AuCu₂GaSe₄ (space group I4̄2m, No. 121), +2% biaxial strain in the (100) plane, other dimensions held
functional: DFT-LDA
remark: doubtful: the average over energy may be far from the value at the Fermi level itself, and can even change the other way
mean density of states in a window of roughly ±0.2 eV centred on EF: 0.651 states/eV per atom

cubic AlPt₃, -1.6% biaxial strain in the (110) plane
functional: HSE06 hybrid DFT
computed energy gap: 0.00 eV

As₂BaTi (space group P6₃/mmc, No. 194), on the lattice of BaHfAs2
functional: PBEsol+DMFT
long-time d-shell moment in the paramagnet (maximum over sites): 0.050 μB
instantaneous d-shell moment (maximum over sites): 1.486 μB
quasi-particle mass in units of the bare band mass: 1.105

Ga4P3N (space group Pm-3m)
functional: LAK
remark: doubtful
mean density of states in a window of roughly ±0.2 eV centred on EF: 0.447 states/eV per atom